Simulation summary

## La<sub>8</sub>AsP<sub>3</sub>Se<sub>4</sub> in C2, no. 5
AM05 results
remark: doubtful: it includes the strain energy of another functional's geometry
mixing enthalpy with respect to C2/c La<sub>2</sub>AsSe and C2/c La<sub>2</sub>PSe: 0.620 meV per atom